monoclinic Ra4Cu2O4IBr (space group P2/m, #10) by r2SCAN+rVV10 => Vzz(I) 4.55 ×10²¹ V/m², iodine electric field gradient (EFG) asymmetry parameter 0.17, unsigned quadrupole coupling constant (QCC) of I 75.8 MHz, highest pure quadrupole resonance frequency of iodine 22.6 MHz, Vzz(Br) 3.86 ×10²¹ V/m², bromine electric field gradient (EFG) asymmetry parameter 0.18
monoclinic LiCeSn2Br8 (lithium cerium tin bromide) (space group P2/m, #10) by r2SCAN+U => Vzz(Li) 0.085 ×10²¹ V/m², lithium electric field gradient (EFG) asymmetry parameter 0.08, unsigned quadrupole coupling constant (QCC) of Li 0.082 MHz, highest pure quadrupole resonance frequency of lithium 0.041 MHz, Vzz(Sn) 4.23 ×10²¹ V/m², tin electric field gradient (EFG) asymmetry parameter 0.90
monoclinic Sr2PdRhO6 (strontium palladium rhodium oxide) (space group C2/m, #12) by DFT-r2SCAN => Vzz(Sr) -5.70 ×10²¹ V/m², strontium electric field gradient (EFG) asymmetry parameter 0.96, unsigned quadrupole coupling constant (QCC) of Sr 42.1 MHz, highest pure quadrupole resonance frequency of strontium 6.46 MHz, Vzz(Rh) -11.0 ×10²¹ V/m², rhodium electric field gradient (EFG) asymmetry parameter 0.30
hexagonal Ag6Zn6In intermetallic (space group P6/mmm, #191) by DFT-r2SCAN => Vzz(Zn) -3.51 ×10²¹ V/m², zinc electric field gradient (EFG) asymmetry parameter 0.14, unsigned quadrupole coupling constant (QCC) of Zn 10.4 MHz, highest pure quadrupole resonance frequency of zinc 3.10 MHz, Vzz(In) 13.3 ×10²¹ V/m², indium electric field gradient (EFG) asymmetry parameter 0.00
orthorhombic SrCaBiSbO6 (space group P222, #16) by DFT-r2SCAN => Vzz(Bi) 3.77 ×10²¹ V/m², bismuth electric field gradient (EFG) asymmetry parameter 0.73, unsigned quadrupole coupling constant (QCC) of Bi 38.4 MHz, highest pure quadrupole resonance frequency of bismuth 6.12 MHz, Vzz(Sb) 0.93 ×10²¹ V/m², antimony electric field gradient (EFG) asymmetry parameter 0.63
trigonal Sr3GaTi2O9 (strontium gallium titanium oxide) (space group P-3m1, #164) by DFT-r2SCAN => Vzz(Ga) -0.06 ×10²¹ V/m², gallium electric field gradient (EFG) asymmetry parameter 0.00, unsigned quadrupole coupling constant (QCC) of Ga 0.255 MHz, highest pure quadrupole resonance frequency of gallium 0.128 MHz, Vzz(Ti) 0.11 ×10²¹ V/m², titanium electric field gradient (EFG) asymmetry parameter 0.00
monoclinic NiCuSn2 intermetallic (space group P2_1/m, #11) by DFT-r2SCAN => Vzz(Ni) 2.11 ×10²¹ V/m², nickel electric field gradient (EFG) asymmetry parameter 0.86, unsigned quadrupole coupling constant (QCC) of Ni 8.26 MHz, highest pure quadrupole resonance frequency of nickel 4.61 MHz, Vzz(Cu) 3.97 ×10²¹ V/m², copper electric field gradient (EFG) asymmetry parameter 0.50
monoclinic C17H12BrCl4NO2 (space group P2_1, #4) by r2SCAN+rVV10 => Vzz(N) -9.49 ×10²¹ V/m², nitrogen electric field gradient (EFG) asymmetry parameter 0.18, unsigned quadrupole coupling constant (QCC) of N 4.69 MHz, highest pure quadrupole resonance frequency of nitrogen 3.73 MHz, Vzz(Br) 74.5 ×10²¹ V/m², bromine electric field gradient (EFG) asymmetry parameter 0.12
orthorhombic CaLa2NpN4 (calcium lanthanum neptunium nitride) (space group Fmm2, #42) by DFT-r2SCAN => Vzz(Ca) 3.84 ×10²¹ V/m², calcium electric field gradient (EFG) asymmetry parameter 0.28, unsigned quadrupole coupling constant (QCC) of Ca 3.79 MHz, highest pure quadrupole resonance frequency of calcium 0.806 MHz, Vzz(La) -3.77 ×10²¹ V/m², lanthanum electric field gradient (EFG) asymmetry parameter 0.76
monoclinic C10H12Cl2CuO6 (space group C2/c, #15) by r2SCAN+rVV10 => Vzz(Cu) -20.4 ×10²¹ V/m², copper electric field gradient (EFG) asymmetry parameter 0.20, unsigned quadrupole coupling constant (QCC) of Cu 109 MHz, highest pure quadrupole resonance frequency of copper 54.7 MHz, Vzz(Cl) 36.7 ×10²¹ V/m², chlorine electric field gradient (EFG) asymmetry parameter 0.12
rhombohedral Ni3RhSe6 (nickel rhodium selenide) (space group R3, #146) by DFT-r2SCAN => Vzz(Rh) 0.19 ×10²¹ V/m², rhodium electric field gradient (EFG) asymmetry parameter 0.00
triclinic BaAg2GaF8 (barium silver gallium fluoride) (space group P-1, #2) by DFT-r2SCAN => Vzz(Ag) 5.55 ×10²¹ V/m², silver electric field gradient (EFG) asymmetry parameter 0.96, Vzz(Ba) -18.5 ×10²¹ V/m², barium electric field gradient (EFG) asymmetry parameter 0.92, unsigned quadrupole coupling constant (QCC) of Ba 105 MHz, highest pure quadrupole resonance frequency of barium 59.7 MHz
orthorhombic Mo2CrSi (molybdenum chromium silicide) (space group Ama2, #40) by DFT-r2SCAN => Vzz(Cr) -0.75 ×10²¹ V/m², chromium electric field gradient (EFG) asymmetry parameter 0.62, unsigned quadrupole coupling constant (QCC) of Cr 2.71 MHz, highest pure quadrupole resonance frequency of chromium 1.44 MHz, Vzz(Si) -0.86 ×10²¹ V/m², silicon electric field gradient (EFG) asymmetry parameter 0.68
CuMoF6 (space group P-1) by r2SCAN+U => Vzz(Cu) -20.4 ×10²¹ V/m², copper electric field gradient (EFG) asymmetry parameter 0.92, unsigned quadrupole coupling constant (QCC) of Cu 109 MHz, highest pure quadrupole resonance frequency of copper 61.4 MHz, Vzz(Mo) -10.8 ×10²¹ V/m², molybdenum electric field gradient (EFG) asymmetry parameter 0.78
La3Ti2N6 (space group I4/mmm) by DFT-r2SCAN => Vzz(Ti) 6.12 ×10²¹ V/m², titanium electric field gradient (EFG) asymmetry parameter 0.00, unsigned quadrupole coupling constant (QCC) of Ti 36.6 MHz, highest pure quadrupole resonance frequency of titanium 7.84 MHz
monoclinic V4Ga3Al2 intermetallic (space group C2/m, #12) by DFT-r2SCAN => Vzz(Al) -3.29 ×10²¹ V/m², aluminum electric field gradient (EFG) asymmetry parameter 0.37, unsigned quadrupole coupling constant (QCC) of Al 11.7 MHz, highest pure quadrupole resonance frequency of aluminum 3.41 MHz
monoclinic MgPdIn3 intermetallic (space group P2_1/c, #14) by DFT-r2SCAN => Vzz(Mg) -1.32 ×10²¹ V/m², magnesium electric field gradient (EFG) asymmetry parameter 0.86, unsigned quadrupole coupling constant (QCC) of Mg 6.37 MHz, highest pure quadrupole resonance frequency of magnesium 1.72 MHz, Vzz(Pd) 1.77 ×10²¹ V/m², palladium electric field gradient (EFG) asymmetry parameter 0.63
rhombohedral K2AgMoBr6 (potassium silver molybdenum bromide) (space group R-3m, #166) by r2SCAN+U+rVV10 => Vzz(Ag) -0.069 ×10²¹ V/m², silver electric field gradient (EFG) asymmetry parameter 0.71
rhombohedral HfSn(BO3)2 (space group R-3, #148) by DFT-r2SCAN => Vzz(Hf) -3.65 ×10²¹ V/m², hafnium electric field gradient (EFG) asymmetry parameter 0.00, unsigned quadrupole coupling constant (QCC) of Hf 297 MHz, highest pure quadrupole resonance frequency of hafnium 63.7 MHz, Vzz(Sn) -2.49 ×10²¹ V/m², tin electric field gradient (EFG) asymmetry parameter 0.00
Bi3TiO7 (space group C2221) by DFT-r2SCAN => Vzz(Ti) -1.75 ×10²¹ V/m², titanium electric field gradient (EFG) asymmetry parameter 0.30, unsigned quadrupole coupling constant (QCC) of Ti 10.4 MHz, highest pure quadrupole resonance frequency of titanium 2.21 MHz
tetragonal ScMg14Zr intermetallic (space group P4/mmm, #123) by DFT-r2SCAN => Vzz(Sc) -0.36 ×10²¹ V/m², scandium electric field gradient (EFG) asymmetry parameter 0.00, unsigned quadrupole coupling constant (QCC) of Sc 1.92 MHz, highest pure quadrupole resonance frequency of scandium 0.411 MHz
tetragonal ScFeRuP2 (scandium iron ruthenium phosphide) (space group I-4m2, #119) by DFT-r2SCAN => Vzz(Ru) 1.68 ×10²¹ V/m², ruthenium electric field gradient (EFG) asymmetry parameter 0.00, unsigned quadrupole coupling constant (QCC) of Ru 18.7 MHz, highest pure quadrupole resonance frequency of ruthenium 5.62 MHz, Vzz(P) 3.47 ×10²¹ V/m², phosphorus electric field gradient (EFG) asymmetry parameter 0.21
tetragonal LiTa2Ru3 intermetallic (space group P4/mmm, #123) by DFT-r2SCAN => Vzz(Li) 0.07 ×10²¹ V/m², lithium electric field gradient (EFG) asymmetry parameter 0.00, unsigned quadrupole coupling constant (QCC) of Li 0.064 MHz, highest pure quadrupole resonance frequency of lithium 0.032 MHz, Vzz(Ta) 7.06 ×10²¹ V/m², tantalum electric field gradient (EFG) asymmetry parameter 0.00
CaY2Zn6 (space group P6/mmm) by DFT-r2SCAN => Vzz(Ca) -0.35 ×10²¹ V/m², calcium electric field gradient (EFG) asymmetry parameter 0.00, unsigned quadrupole coupling constant (QCC) of Ca 0.346 MHz, highest pure quadrupole resonance frequency of calcium 0.074 MHz, Vzz(Y) -2.47 ×10²¹ V/m², yttrium electric field gradient (EFG) asymmetry parameter 0.00